* Ga7AlP2Sb6 in Cm, Ge substituting for Ga (site 4 of 7), 1 in 21: r2SCAN+D3(BJ)-ATM (remark: doubtful: it includes the strain energy of another functional's geometry) ΔE$_{sub}$ 1.30 eV
* LiNbO3-type MgTiO3 in R3c, (11-20) surface, 5.1 Å film: GGA-PBEsol ionization potential 6.72 eV